| Compound | Symmetry | Case | Theory | Remark | Result |
|---|---|---|---|---|---|
| hexagonal KPbP | #186 | neutral Pb vacancy defect, 24-atom cell, chemical potentials of the pure elements | DFT-r2SCAN | - | defect formation enthalpy ΔH_f 2.86 eV |
| double perovskite NaLa2RuO6 | - | substitutional Re on the Ru site, substitution level 1/4 | DFT-r2SCAN | not the ground state | ΔE_sub -1.83 eV |